DFT results

At the r²SCAN+rVV10 level, an O atom (in C5H8O2; bonded to H and C; donating an H bond to O) of reacted acetylacetone (enol) (turned into C6H11O2 (with CH3 from the slab, on Si)) on low-cristobalite SiO2(101) with surface Si–CH3 species at an areal density of 4.9 nm⁻² (adsorbed at a surface density of 0.61 × 10¹⁴ per cm²) (remark: other products may be lower) shows an interatomic distance between bonded O and H atoms of 0.97 Å, an interatomic distance between bonded O and C atoms of 1.36 Å, a H-bond distance between its own H and the accepting O atom of 1.94 Å and a Δz above the uppermost heavy atom of the adsorbate-free surface of 0.6 Å.